Calculations on the (10-10) surface of GdAgSi [P-62m] (12.1 Å film) with DFT (PBEsol) yield a computed energy band gap of 0.0 eV.